Simulation summary

Task: estimate the r2SCAN+D3(BJ) result for BiGaO$_2$S (P4mm).
Answer: effective mass of electrons 0.31 m0

Task: estimate the GGA-PBEsol result for PbSiS4 (I-4).
Answer: effective mass of electrons 0.58 m0